compound & case & method & remark & result \\
\hline
Si(100)-(2×1):Cl with one Cl on each dimer atom & etch step (*Si)2(*SiCl)Si• + HBr(g) → (*Si)2(*SiCl)SiBr + H(g) (the dangling bond taking Br from HBr), 1.18 nm^2 surface supercell & transition-state theory on HSE06-D3(BJ)//r2SCAN+rVV10 & this method missed its lab check on barriers; semilocal DFT tends to lower or remove radicals' barriers & log10 of the rate per vacant site in s⁻¹ for barrier crossing from the gas phase, 1 Torr and 25 °C -0.9; log10 of the rate per vacant site in s⁻¹ for barrier crossing from the gas phase, 1 Torr and 250 °C 1.2; log10 of the rate per vacant site in s⁻¹ for barrier crossing from the gas phase, 1 Torr and 600 °C 2.5; log10 of the rate constant (s⁻¹) from the adsorbed state at 25 °C 3.5; log10 of the rate constant (s⁻¹) from the adsorbed state at 250 °C 7.6; log10 of the rate constant (s⁻¹) from the adsorbed state at 600 °C 9.9 \\
OH-terminated SiO2(101) (α-cristobalite, single silanols, 4.9 OH nm⁻²) & etch step (*O)3Si(NH2) + H2O(g) → (*O)2Si(NH2)(OH) + *OH (H2O breaking the Si-O back bond), supercell cross-section 1.63 nm² & transition-state theory on HSE06-D3(BJ)//r2SCAN+rVV10 with a CCSD(T) cluster correction & r2SCAN+rVV10 missed its lab check on barriers & base-10 logarithm of the reaction rate in s⁻¹ per unoccupied site, starting from the gaseous reactant at 1 Torr and 25 °C -19.6; base-10 logarithm of the reaction rate in s⁻¹ per unoccupied site, starting from the gaseous reactant at 1 Torr and 250 °C -10.5; base-10 logarithm of the reaction rate in s⁻¹ per unoccupied site, starting from the gaseous reactant at 1 Torr and 600 °C -5.6; log10 of the rate constant in s⁻¹ for reaction from the adsorbed state at 25 °C -16.7; log10 of the rate constant in s⁻¹ for reaction from the adsorbed state at 250 °C -4.5; log10 of the rate constant in s⁻¹ for reaction from the adsorbed state at 600 °C 2.0 \\